{"compound": "Ti₄O₅", "space_group": "I4/m", "method": "r2SCAN", "density [g/cm³]": 5.00, "energy above competing phases [meV/atom]": 56, "cohesive energy [eV/atom]": 6.61, "states at Fermi level [per eV per atom]": 0.39}
{"compound": "NbNi₅Cu₂", "space_group": "I4/mmm", "method": "r2SCAN", "density [g/cm³]": 9.30, "energy above competing phases [meV/atom]": 29, "cohesive energy [eV/atom]": 4.78, "states at Fermi level [per eV per atom]": 0.43}
{"compound": "LiAuS", "space_group": "Fddd", "method": "r2SCAN+rVV10", "density [g/cm³]": 7.01, "energy above competing phases [meV/atom]": -2, "cohesive energy [eV/atom]": 3.63}
{"compound": "La4O", "space_group": "Pm-3m", "method": "r2SCAN+rVV10", "density [g/cm³]": 6.88, "energy above competing phases [meV/atom]": 18, "cohesive energy [eV/atom]": 5.19, "states at Fermi level [per eV per atom]": 1.07}
{"compound": "Ca3Cu4Si4", "space_group": "Immm", "method": "r2SCAN", "density [g/cm³]": 4.06, "energy above competing phases [meV/atom]": 6, "cohesive energy [eV/atom]": 4.12, "states at Fermi level [per eV per atom]": 0.38}
{"compound": "MgCr₄S₈", "space_group": "F4̄3m", "method": "r2SCAN", "density [g/cm³]": 3.32, "energy above competing phases [meV/atom]": 81, "cohesive energy [eV/atom]": 4.02, "states at Fermi level [per eV per atom]": 0.22}
{"compound": "Ca₅Si₂N₆", "space_group": "C2/c", "method": "r2SCAN", "density [g/cm³]": 3.07, "energy above competing phases [meV/atom]": -31, "cohesive energy [eV/atom]": 5.08}
{"compound": "Li₃MoO₄", "space_group": "Pmmn", "method": "r2SCAN", "density [g/cm³]": 3.69, "energy above competing phases [meV/atom]": 26, "cohesive energy [eV/atom]": 4.96, "states at Fermi level [per eV per atom]": 0.11}
{"compound": "ordered HgTe₀.₈₇₅Se₀.₁₂₅", "space_group": "F4̄3m", "method": "r2SCAN+rVV10", "density [g/cm³]": 7.85, "energy above competing phases [meV/atom]": 9, "cohesive energy [eV/atom]": 1.78, "states at Fermi level [per eV per atom]": 0.01}
{"compound": "alpha-ZrSi", "method": "r2SCAN", "density [g/cm³]": 5.61, "energy above competing phases [meV/atom]": -102, "cohesive energy [eV/atom]": 6.16, "states at Fermi level [per eV per atom]": 0.22, "observed": "density = 5.56 g/cm³ (B27 orthorhombic)"}
{"compound": "CaZrO₃", "space_group": "R3c", "method": "r2SCAN", "density [g/cm³]": 4.49, "energy above competing phases [meV/atom]": 12, "cohesive energy [eV/atom]": 6.84, "observed": "CaZrO3 (perovskite type, Pnma): density = 4.621 g/cm³ (X-ray cell volume)"}
{"compound": "defect chalcopyrite ZnGa2Se4", "space_group": "I-4", "method": "r2SCAN", "density [g/cm³]": 5.10, "energy above competing phases [meV/atom]": -26, "cohesive energy [eV/atom]": 3.24, "observed": "density = 5.21 g/cm³ (defect chalcopyrite, structure assignment uncertain)"}
{"compound": "Cu₃ScSe₃", "space_group": "R3̄", "method": "r2SCAN", "density [g/cm³]": 6.07, "energy above competing phases [meV/atom]": 24, "cohesive energy [eV/atom]": 4.11, "observed": "Cu3ScSe3 (trigonal, Cu2Gd2/3Se2 type): density = 6.34 g/cm³ (X-ray)"}
{"compound": "Hf₃Nb₂Ga₃", "space_group": "P6₃/mcm", "method": "r2SCAN", "density [g/cm³]": 10.52, "energy above competing phases [meV/atom]": -60, "cohesive energy [eV/atom]": 5.59, "states at Fermi level [per eV per atom]": 0.36}
{"compound": "Ti4Ni3Ga", "space_group": "R-3m", "method": "r2SCAN", "density [g/cm³]": 6.49, "energy above competing phases [meV/atom]": 71, "cohesive energy [eV/atom]": 4.81, "states at Fermi level [per eV per atom]": 1.08}
{"compound": "dolomite-type MnSn(BO₃)₂", "method": "r2SCAN", "density [g/cm³]": 4.79, "energy above competing phases [meV/atom]": -16, "cohesive energy [eV/atom]": 5.87, "observed": "density = 4.73 g/cm³ (tusionite, dolomite type, measured specific gravity)"}